- Cs3 Eu1 I5 in I4/mcm: GGA-PBE largest atomic moment 6.88 μB, magnetisation 0.16 T, lead of parallel spins over the best other order 0.0 meV per magnetic atom